Calculated properties

formula, case, method, remark, "infrared intensity (per cell, field normal to the surface) [km/mol]"
amorphous SiO2 with 4.1 OH per nm², "band of the rock of CH3 bonded to N (mixed with the rock of CH3 bonded to C; rock of CH2 bonded to C and N; the higher in wavenumber of 2 such; one mode per cell) at the reacting site after the step (O)2Hf(NEtMe)2* + H2O → (O)2Hf(NEtMe)(OH)* + HNEtMe (earlier: Hf(NEtMe)4 binds at O-H and loses NEtMe as HNEtMe, then the grafted group loses NEtMe as HNEtMe to another O-H), 1.5 nm² cell", rev-vdW-DF2, "not checked against measurements; one small patch, and a learned potential made the glass; the product may have lower forms", 0.2